| Formula | Space group | System | Theory | Remark | Result |
|---|---|---|---|---|---|
| WTi2IrO8 | Cmm2 | V_{Ti}⁰ defect (site 2 of 2), cell size N_atoms = 24 | r²SCAN | - | average nearest-neighbor outward relaxation at the defect site 0.168 Å; displacement d_max of the most displaced host atom 0.249 Å |
| TiVO4(110) | I41md | slab thickness = 11.4 Å | LDA+U | - | largest atomic spin magnetic moment 1.681 Bohr magnetons |
| HfTi3P2 | I4mm | V_{P}⁰ defect (next to 4 Hf and 5 Ti), 30-atom simulation cell, with respect to the elemental phases | SevenNet-l3i5 (machine-learned potential) | - | E_form 4.29 eV |
| NiSiSe | Pca21 | - | GW (G₀W₀@r2SCAN) | - | theoretical direct band gap 1.015 eV |
| Zr5Sb3 | P63/mcm | V_{Zr}⁰ defect (5-fold site), Zr-rich environment, 32 atoms per supercell | GGA-PBEsol | - | E_form 1.31 eV |
| AlGeP | P3m1 | (11-20) surface, 9.8 Å film | PBEsol+SOC | doubtful: it includes the strain energy of another functional's geometry | γ_surf 1.01 J/m² |
| In2Al2AsSb3 | P3m1 | - | r²SCAN | - | lattice parameter a 4.410 Å; c lattice constant 14.52 Å; D_calc 4.914 g cm⁻³; average nearest-neighbour interatomic distance 2.642 Å; shortest nearest-neighbor distance 2.472 Å |
| AuSi7C8 | P1 | middle pair | LDA | doubtful: it includes the strain energy of another functional's geometry | pair interaction energy (negative = attractive) -0.571 eV |
| HfNi4P2(001) | P42/mnm | slab thickness = 5.3 Å | r2SCAN+rVV10 | - | mean density of states in a window of roughly ±0.2 eV centred on EF 0.839 states/eV per atom |
| Ga8PAs4Sb3 | Cm | neutral Sb-on-As antisite (site 2 of 4), 32-atom cell, from the pure elements | revTPSS | doubtful: it includes the strain energy of another functional's geometry | E_form 0.44 eV |
| B2 RuAl | Pm-3m | Y substituting for Ru, 1 in 16 | r²SCAN | - | lattice parameter a 3.016 Å; ⟨d⟩ from the doped site to its 8 NNs 2.811 Å; change in cell volume per atom 3.458 % |
| LaRhGe | C2/m | - | optPBE-vdW | - | mean density of states in a window of roughly ±0.2 eV centred on EF 0.493 states/eV per atom |
| BaMgAgGe2 | I-4m2 | - | r²SCAN | - | mean density of states in a window of roughly ±0.2 eV centred on EF 0.256 states/eV per atom |
| Sr3Au4Al2 | C2/m | - | HISS | - | mean density of states in a window of roughly ±0.2 eV centred on EF 0.447 states/eV per atom |
| ZrNb2Mo2(001) | Cmcm | slab thickness = 9.3 Å | r²SCAN | - | average nearest-neighbour interatomic distance 2.707 Å; z_max − z_min of the slab's atomic positions 7.137 Å; shortest nearest-neighbor distance 2.579 Å |
| Cs4ZnCdSb2H2 | Pm | - | GGA-PBEsol | - | atomic volume 35.6 A^3/atom |
| Sc4PdGa3 | Pmm2 | Nb_{Sc} defect (next to 7 Ga), on 1 of 16 sublattice sites | GGA-PBEsol | - | energy of substitution 0.96 eV |
| Ta2Ni2GeSi | Pmc21 | - | r²SCAN | - | lattice parameter a 3.704 Å; lattice constant b 7.086 Å; c lattice constant 6.224 Å; D_calc 11.79 g cm⁻³; average nearest-neighbour interatomic distance 2.413 Å; shortest nearest-neighbor distance 2.268 Å |
| HfS2 | - | freestanding sheet | r²SCAN | - | electron affinity 5.04 eV |
| MgSc3In2 | P4/mmm | (110) surface, 10.0 Å film | r²SCAN | - | average nearest-neighbour interatomic distance 3.030 Å; z_max − z_min of the slab's atomic positions 8.011 Å; shortest nearest-neighbor distance 2.984 Å |
| Pd4Au2Cu5(100) | C2/m | slab thickness = 6.4 Å | r2SCAN+SOC | - | γ_surf 1.69 J/m² |
| Y2HfO5(001) | Cmcm | slab thickness = 5.4 Å | GGA-PBEsol | - | theoretical energy band gap 2.61 eV |
| Ti2SbTe2 | R-3m | - | LDA | - | mean density of states in a window of roughly ±0.2 eV centred on EF 0.687 states/eV per atom |
| In2S3 | R-3c | Ru substituting for In, 1 in 12 | PBEsol+SOC | - | net spin magnetic moment per cell 0.981 Bohr magnetons; largest atomic spin magnetic moment 0.604 Bohr magnetons; maximum absolute site-resolved orbital moment m_orb 0.043 Bohr magnetons |
| NbNi3 | - | film, in (0001) orientation,, thickness ≈ 13 Å, V substituted for the outermost Nb | GGA-PBEsol | - | WF 5.01 eV |
| RbCaCl3(100) | P4/mbm | slab thickness = 11.0 Å | LDA | doubtful: it includes the strain energy of another functional's geometry | γ_surf 0.32 J/m² |
| La2Ir3PtSn4 | P-4m2 | - | r²SCAN | - | mean density of states in a window of roughly ±0.4 eV centred on EF 0.613 states/eV per atom |
| Ca2GeS4 | Ama2 | Al substituting for Ge, 1 in 4 | HSE | doubtful: it includes the strain energy of another functional's geometry | energy of substitution 0.13 eV |
| Ti2NbAl3 | P-3m1 | - | optB88-vdW | doubtful: it includes the strain energy of another functional's geometry | formation enthalpy -0.25 eV per atom |
| BaLaSiGe | Cmc21 | - | GGA-PBEsol | - | atomic volume 28.4 A^3/atom |
| Ga4AlN2P3 | R3m | Ge substituting for Ga (site 3 of 4), 1 in 12 | HSE03 | - | mean density of states in a window of roughly ±0.4 eV centred on EF 0.072 states/eV per atom |
| IrCoCuAl | - | film, in (110) orientation,, thickness ≈ 8 Å, Ru substituted for the outermost Al | GGA-PBEsol | - | net spin moment 0.45 μB/atom |